Computed values

[r2SCAN+rVV10//rev-vdW-DF2] reaction Ru(chd)(CO)3* → Ru(CO)3* + chd* on Ru(10-15) precovered with 5.9 NH per nm², 1.69 nm² cell, chd: 1,3-cyclohexadiene (remark: the same calculation in rev-vdW-DF2 missed its lab check on clean surfaces' barriers; the layer rearranges into a higher form than its reference, and a lower one may exist; the search may have missed a lower arrangement of the layer; the clean surface was searched harder than the layer; DFT didn't follow the whole path; it binds differently on the clean surface; the clean surface's value is doubtful): energy of the transition state less that on the clean surface, both relative to the gas = 2.14 eV
[r2SCAN+rVV10] hydroxylated α-cristobalite SiO₂(101) (single silanols, 4.9 OH/nm²), band of the Hf-O stretch of O bonded to C and Hf (mixed with the Hf-C stretch of CH3 bonded to Hf; one mode per cell) at the reacting site after the step O-H* + Hf(MeCp)2Me(OMe) → O-Hf(MeCp)Me(OMe)* + MeCpH, lateral cell size 1.6 nm² (remark: not checked against measurements; the product may have lower forms): infrared intensity (per cell, field normal to the surface) = 3.0 km/mol
[DD-r2SCAN] alpha-Al2O3 in R-3c, Zn on Al's site next to interstitial H, net spin 1 μB at charge +1 and 0 μB at charge 0: mass-weighted displacement ΔQ between the charge states (+1/0) = 2.47 amu^½ Å, largest displacement of an atom between the charge states (+1/0) = 0.23 Å
[HSE06 on r2SCAN+rVV10 geometries] polar orthorhombic (Pca21) HfO₂ with La on 6.25% of the cation sites and V on 6.25% of the cation sites, stress-free, single Hf₂₈La₂V₂O₆₄ special quasirandom structure, collective polarization reversal through the nonpolar tetragonal intermediate (remark: not checked against measurements; the tetragonal structure is distorted): switching barrier = 10.4 meV per formula unit
[r2SCAN ΔSCF on r2SCAN+rVV10 geometries] clean rutile-TiO₂(110) slab, C atom (in C5H7O2; bonded to H and 2 C) of reacted acetylacetone (enol) (split into C5H7O2 (on Ti) and H (on O)), areal coverage of 0.87 per square nanometer (remark: other products may be lower): core-level C 1s binding energy (from the vacuum level of the adsorbate-free surface, calibrated to one measured line) = 290.07 eV
[HSE06 on r2SCAN geometries] a-InGaO (In:Ga = 1:5), O atom (bonded to 1 In and 2 Ga; 2.56 Å from the defect) at an O vacancy (charge 0; the missing O was bonded to 2 In and 2 Ga; nearest metals Ga at 1.0 Å, Ga at 2.2 Å, In at 2.2 Å, In at 2.8 Å and Ga at 3.2 Å) (remark: such values missed their lab check; a learned potential made the glass): quadrupole coupling C_Q of ¹⁷O = 5.69 MHz
[hybrid DFT (HSE06)] monoclinic zirconium oxide, substitutional Ba impurity at the Zr site (Ba_Zr), μ_tot(q = -1) = 1 μB, μ_tot(q = -2) = 0 μB (remark: one charge is never the lowest (negative U); such values missed their lab check): emission width at 0 K (electron capture at charge -1) = 0.59 eV
[binary-encounter-Bethe (BEB) theory on G0W0 levels//ωB97X-D3(BJ)] gaseous SbCl3(NH3), name: amminetrichloroantimony (remark: not checked against measurements): electron-impact ionization rate coefficient (Maxwellian electrons, kT = 2 eV) = 5e-16 m³/s, electron-impact ionization rate coefficient (Maxwellian electrons, kT = 3 eV) = 4.3e-15 m³/s, electron-impact ionization rate coefficient (Maxwellian electrons, kT = 5 eV) = 2.8e-14 m³/s, electron-impact ionization rate coefficient (Maxwellian electrons, kT = 10 eV) = 1.4e-13 m³/s
[LAK on r2SCAN geometries] amorphous mixed oxide of indium, gallium and zinc in the atomic proportions 3:2:1, O atom (bonded to 1 In and 2 Ga; 2.65 Å from the defect) at an O vacancy holding one H (charge -1; as H on metal; the missing O was bonded to 2 In and 2 Ga; nearest metals Ga at 1.7 Å, Ga at 1.9 Å, In at 2.9 Å, In at 3.4 Å and In at 3.4 Å) (remark: such values missed their lab check; a learned potential made the glass; it may ionize in a larger cell; metals trap two of the electrons, and in HSE06 such forms are almost never as stable as charge +1; includes a lasting rearrangement of the glass): quadrupole coupling C_Q of ¹⁷O = 4.40 MHz
[ωB97M-V/C-PCM//B3LYP-D4] reaction of NH₂OH, via its O atom, with the TiO₂ cluster model Ti(OH)₃-OTi(OH)₃ that breaks the Ti–O bond in aqueous solution, explicit solvation by 3 further H2O, 1 mol dm⁻³ etchant, mechanism in which the metal first coordinates the new ligand (remark: this method missed its lab check; the change with temperature is unreliable; the metal has fewer neighbors than in many solids, so may react far more easily than its film; the metal may hold too few waters; ωB97M-V's barriers on metals are below measured ones; forms with a further bridge, which can be much lower, were left out): log10 of the Eyring rate per bond in s⁻¹ (80 °C, 1 mol/L of etchant) = 5.0
[r2SCAN ΔSCF on r2SCAN+rVV10 geometries] clean wurtzite ZnO(101̄0), F atom (bonded to Mo, and to Zn of the surface; one of 3 alike) of intact adsorbed MoF6, areal coverage of 0.75 per square nanometer (remark: not checked against measurements; at best metastable, as a reacted form is lower; a bond of the surface opens): core-level F 1s binding-energy shift (relative to F bonded to Mo in gaseous MoF6) = -3.39 eV, initial-state part of the F 1s shift (relative to F bonded to Mo in gaseous MoF6) = -2.03 eV, final-state (screening) part of the F 1s shift (relative to F bonded to Mo in gaseous MoF6) = -1.36 eV
[ωB97M-V//r2SCAN+rVV10] HfCp(NMe2)3 adsorbed on hydroxylated monoclinic HfO2(001), with 7.6 bridging OH per nm², coverage 0.95 per nm², reacted: HfC11H24N3 (with H from the surface, on Hf and O) (remark: not checked against measurements; other products may be lower): reactive adsorption energy from the gas (negative if exothermic) = -1.99 eV